Computed values

## Mo self-diffusion along the Σ5 (210)[001] symmetric tilt grain boundary in bcc Mo
DFT (r2SCAN) results
remark: this method missed its lab check
vacancy formation energy of Mo: 0.65 eV